First-principles data

According to r2SCAN, SnCdAg2SSe3 in Cm, #8 (remark: doubtful: the gap is so narrow that the bands may be inverted) has a hole mass (harmonic mean over directions) of 0.145 m_e. At the r2SCAN level, Zn4Be2S2Te3Se in C2, #5 shows a hole mass (harmonic mean over directions) of 0.322 m_e, a highest zone-centre vibration of the computed cell of 492.2 cm⁻¹ and an energy of mixing from BeZn2SSe2 and BeZn2STe2 in the Imm2 structure of 8.261 meV/atom. According to r2SCAN+D3(BJ), KAg2PO3S in Cm has a hole mass (harmonic mean over directions) of 1.574 m_e. At the HLE17 level, Pt2Zr2GeSi in R3m, #160 shows a hole mass (harmonic mean over directions) of 0.440 m_e. According to LDA, Zn4HgCdS2Te4 in C222, #21 (remark: doubtful: the gap is so narrow that the bands may be inverted) has a hole mass (harmonic mean over directions) of 0.090 m_e. At the r2SCAN level, Fr2AsOCl4F in I4mm, #107 (remark: doubtful) shows a hole mass (harmonic mean over directions) of 6.311 m_e. At the r2SCAN level, SnPb3STe3 in Pmm2 (remark: doubtful) shows a hole mass (harmonic mean over directions) of 0.113 m_e. According to optPBE-vdW, Sn2HfS5Se in P3m1, #156 has a hole mass (harmonic mean over directions) of 0.555 m_e. According to HSEsol, Zn2Mg2Se3Te in Cm, #8 (remark: doubtful) has a hole mass (harmonic mean over directions) of 0.328 m_e. According to r2SCAN, Bi3Rh4Zr4Sb in P-43m, #215 has a hole mass (harmonic mean over directions) of 0.357 m_e, a highest zone-centre vibration of the computed cell of 209.1 cm⁻¹ and an energy of mixing from ZrRhSb and ZrRhBi in the F-43m structure of 1.422 meV/atom. At the vdW-DF2 level, ZrSe2I2 in C2/m, #12 shows a hole mass (harmonic mean over directions) of 1.771 m_e. At the rVV10 level, P2Te2S in R-3m, #166 shows a hole mass (harmonic mean over directions) of 0.248 m_e, a shear modulus (Hill average) of 24.72 GPa, a Young's modulus (Hill average) of 61.46 GPa, an elastic constant C11 of 111.0 GPa, an elastic constant C12 of 22.64 GPa and an elastic constant C13 of 19.75 GPa. At the r2SCAN level, ordered KBr0.2I0.8 in I4/mmm, #139 shows a hole mass (harmonic mean over directions) of 1.330 m_e. At the r2SCAN level, Cs2MgI4 in I4/mmm (remark: doubtful: two programs disagree under PBEsol) shows a hole mass (harmonic mean over directions) of 0.936 m_e. At the r2SCAN-L level, ZrHf2N4 in C2/m, #12 (remark: doubtful) shows a hole mass (harmonic mean over directions) of 0.690 m_e. According to LDA, ScRbTe2 in P-3m1, #164 has a hole mass (harmonic mean over directions) of 0.248 m_e, a shear modulus (Hill average) of 20.07 GPa, a Young's modulus (Hill average) of 50.57 GPa, an elastic constant C11 of 60.40 GPa and an elastic constant C12 of 21.55 GPa. According to r2SCAN, Ta2AlLuO8 in Imm2, #44 (remark: doubtful: two programs disagree under PBEsol) has a hole mass (harmonic mean over directions) of 1.674 m_e. At the PBEsol level, BaCa2Te3 in P-3m1, #164 shows a hole mass (harmonic mean over directions) of 0.326 m_e, a shear modulus (Hill average) of 21.78 GPa, a Young's modulus (Hill average) of 54.69 GPa, an elastic constant C11 of 63.56 GPa and an elastic constant C12 of 20.29 GPa. According to PBEsol, Cd2SrF6 in P-31m, #162 has a hole mass (harmonic mean over directions) of 3.664 m_e, a shear modulus (Hill average) of 19.04 GPa, a Young's modulus (Hill average) of 51.69 GPa, an elastic constant C11 of 96.72 GPa, an elastic constant C12 of 60.61 GPa and an elastic constant C13 of 52.92 GPa. According to PBEsol, BaNaSb in P4/nmm, #129 has a hole mass (harmonic mean over directions) of 0.237 m_e, a shear modulus (Hill average) of 17.03 GPa, a Young's modulus (Hill average) of 42.51 GPa, an elastic constant C11 of 55.95 GPa and an elastic constant C12 of 14.33 GPa. At the r2SCAN level, YNa2SbSe4 in P2/m, #10 shows a hole mass (harmonic mean over directions) of 0.415 m_e. According to r2SCAN, Mn2ZrO6 in P-31m, #162 (remark: not the ground state) has a hole mass (harmonic mean over directions) of 1.612 m_e and a largest spin moment on one atom of 2.609 μB. According to WC, Zn3CdSe3Te in P3m1, #156 has a hole mass (harmonic mean over directions) of 0.192 m_e. According to PBEsol, CdMgCa2O4 in Cmmm, #65 (remark: doubtful) has a hole mass (harmonic mean over directions) of 0.907 m_e. At the r2SCAN level, VNa2KSe4 in I-42m, #121 shows a hole mass (harmonic mean over directions) of 1.056 m_e. According to PBEsol, AlZn2RbS4 in I-42m, #121 (remark: doubtful) has a hole mass (harmonic mean over directions) of 1.692 m_e. At the LDA level, Mg2SiTe4 in I-42m, #121 (remark: doubtful) shows a hole mass (harmonic mean over directions) of 0.747 m_e. At the r2SCAN+D4 level, PoAlGaTe4 in I-4, #82 shows a hole mass (harmonic mean over directions) of 0.995 m_e. At the mBEEF level, TiMnRhSn in F-43m shows a hole mass (harmonic mean over directions) of 0.401 m_e. At the r2SCAN level, MnRb2I4 in I4/mmm, #139 shows a hole mass (harmonic mean over directions) of 1.199 m_e, a highest zone-centre vibration of the computed cell of 150.4 cm⁻¹ and a largest spin moment on one atom of 4.577 μB. At the HSE06 level, ScInCs2S4 in P-3m1, #164 (remark: doubtful) shows a hole mass (harmonic mean over directions) of 0.686 m_e. According to mTASK, Sr2BaAs2 in P-3m1, #164 (remark: doubtful) has a hole mass (harmonic mean over directions) of 1.562 m_e.